First-principles data

Ba1 Li1 Sb1 (P63/mmc) by HSEsol -> magnetic moment 0.00 μB per atom